First-principles data

## Ca3MgO4 in P4/mmm, No. 123
HSE06 results
electronic dielectric constant: 3.32
refraction index: 1.82
birefringence: 0.010
reflectance in the transparent region below the gap: 0.085
electronic part of the polarisability (αel): 10.7 Å³ per formula unit

## La4O4SeS2 in Amm2
r²SCAN results
electronic dielectric constant: 5.62
ionic permittivity: 11.8
refraction index: 2.37
birefringence: 0.468
reflectance in the transparent region below the gap: 0.165
electronic part of the polarisability (αel): 32.7 Å³ per formula unit

## Ag2BaF4 in I41/a, No. 88
r²SCAN results
remark: has imaginary modes
electronic dielectric constant: 2.91
refraction index: 1.71
birefringence: 0.024
reflectance in the transparent region below the gap: 0.068
electronic part of the polarisability (αel): 11.4 Å³ per formula unit
frequency of the highest polar LO mode: 376 1/cm

## HoFeO3 in Pnma
r2SCAN+U and HSE06 results
electronic dielectric constant: 4.97
ionic permittivity: 18.5
refraction index: 2.23
birefringence: 0.055
reflectance in the transparent region below the gap: 0.145
electronic part of the polarisability (αel): 7.57 Å³ per formula unit
expt.: size of the birefringence 0.042 (orthorhombic perovskite, at 633 nm)